First-principles data

GGA-PBEsol gives tetragonal ZrPt₅Co₂ (I4/mmm) (ferromagnetic) a density of states within about 0.4 eV of the Fermi level of 0.926 states/eV per atom, a spin polarisation near the Fermi level of -47.14 % and a largest spin moment on one atom of 1.929 μB.
vdW-DF2 predicts that monoclinic Ba₂Sr₄N₃H₃ (C2/m) has a calculated smallest direct gap of 1.937 eV.
GGA-PBEsol predicts that Ca2FeO3 (Immm) has a density of states within about 0.2 eV of the Fermi level of 0.499 states/eV per atom, a spin polarisation near the Fermi level of -77.69 % and a largest spin moment on one atom of 2.312 μB.
MS2 gives trigonal MgGa₂SnO₆ (P3̄m1) (remark: doubtful: it includes the strain energy of another functional's geometry) a formation energy of -2.07 eV/atom.
GGA-PBEsol gives cubic WNi₇ (Fm3̄m) (uniaxial [111] strain of +0.8%) a lattice constant a of 7.067 Å, a density of 11.19 g/cm³, a mean distance to the nearest neighbour of 2.490 Å, a shortest distance from W to its first shell of neighbours of 2.490 Å, a longest distance from W to its first shell of neighbours of 2.507 Å and a mean transverse strain of -0.192 %.
r²SCAN gives SrSnZr2O6 (R3) (at 16 GPa) a hole mass (harmonic mean over directions) of 2.107 m_e.
HISS gives orthorhombic AlRhCu₂Ni₂ (Imm2) a calculated band gap of 0.00 eV.
GGA-PBEsol gives a sheet of InS a mean in-plane Young's modulus of the sheet of 57.79 N/m.
mBEEF predicts that orthorhombic HgBe₃S₃Se (Pmm2) has a calculated band gap of 2.37 eV.
GGA-PBEsol gives Mo7Ru (Im-3m) a density of states within about 0.2 eV of the Fermi level of 1.018 states/eV per atom, a shear modulus (Hill average) of 112.8 GPa, a Young's modulus (Hill average) of 298.9 GPa, an elastic constant C11 of 443.1 GPa, an elastic constant C12 of 204.5 GPa and an elastic constant C44 of 108.7 GPa.
SevenNet-0+D3(BJ) (machine-learned potential) predicts that InSb3S2Te4 (Pm) has a bulk modulus of 32 GPa.
revTPSS gives LaGaSbBi (C2221) (remark: doubtful: it includes the strain energy of another functional's geometry) a formation energy of -0.69 eV/atom.
SevenNet-l3i5 (machine-learned potential) gives CdIn7 (Fm-3m) a formation energy of 0.01 eV/atom.
HSE06+D3 predicts that triclinic C₆H₁₆CoN₁₀O₈ (P1̄) has a magnetic moment of 0.07 μB/atom.
PET-OMat-S (machine-learned potential) gives triclinic Mg₂MnN₃ (P1̄) a formation energy of -0.57 eV/atom.
GGA-PBEsol predicts that tetragonal HfCoGa₅ (P4/mmm) has a formation energy of -0.41 eV/atom.
GW (G0W0 from LDA) gives cubic scandium trifluoride (uniaxial [110] strain of -3%) a calculated smallest direct gap of 11.60 eV.
HSE gives monoclinic MgCd₂Te₃ (C2) (under +1.5% shear between [100] and [010]) a calculated smallest direct gap of 1.593 eV.
SCAN gives cubic CoIr₃Ga₄ (Im3̄m) a density of states within about 0.2 eV of the Fermi level of 0.234 states/eV per atom, a spin polarisation near the Fermi level of 38.18 % and a largest spin moment on one atom of 1.278 μB.
HSE06+BSE gives CS14 (R-3m) a binding energy of the lowest direct exciton of 1.798 eV and an energy of the lowest bright exciton of 2.807 eV.
r²SCAN gives monoclinic SnCd₅S₃TeSe₂ (Cm) a density of 6.342 g/cm³, a mean distance to the nearest neighbour of 2.768 Å, a lattice constant a of 20.89 Å, a lattice constant b of 4.036 Å, a lattice constant c of 6.997 Å and a β of the conventional cell of 109.4 °.
HSE predicts that Cu2FeSiS4 (Pmn21) (spins up-down-up-down) has a magnetic moment of 0.00 μB/atom.
r²SCAN gives Pb2MgS3 (Amm2) a volume of 24.9 Å³/atom.
GGA-PBEsol gives rhombohedral Ti₂Nb₂B₃ (R3̄m) a density of states within about 0.2 eV of the Fermi level of 0.864 states/eV per atom.
PET-OMat-S+D3(BJ) (machine-learned potential) gives monoclinic PbHg₃TeSe₃ (Cm) a bulk modulus of 31 GPa.
HSE gives CaLaIr4As4 (P4/mmm) (+1.5% biaxial strain in the (001) plane) a calculated band gap of 0.00 eV.
HSE06+D3 predicts that rhombohedral argon (R3̄m) (remark: doubtful: two programs disagree under rVV10) has a volume of 42.3 Å³/atom.
MS-PBEl gives tetragonal Sr₂IrCoSi₂ (P4̄m2) a calculated band gap of 0.00 eV.
HSE predicts that tetragonal MgSn₃O₄ (P4mm) (under 2 GPa) has a calculated band gap of 1.11 eV.
r²SCAN predicts that cubic Ni₄AgSe₈ (F4̄3m) (uniaxial [111] strain of +0.8%) has a density of states within about 0.4 eV of the Fermi level of 0.548 states/eV per atom, an energy relative to the unstrained cell of 0.239 meV/atom and a uniaxial stress, positive in tension of 0.500 GPa.
BLYP predicts that rhombohedral Mg₂Fe₃In (R3̄m) has a density of states within about 0.2 eV of the Fermi level of 0.842 states/eV per atom, a spin polarisation near the Fermi level of -47.59 % and a largest spin moment on one atom of 2.259 μB.
Experiment gives In0.5Al0.5P (alloy, F-43m) a smallest direct gap of 2.61 eV (film, 6e+17 carriers per cm³, p-type cladding layer in laser structure, photoreflectance). HSE06@PBE gives trigonal ordered In₀.₅Al₀.₅P (P3m1) a calculated band gap of 2.04 eV.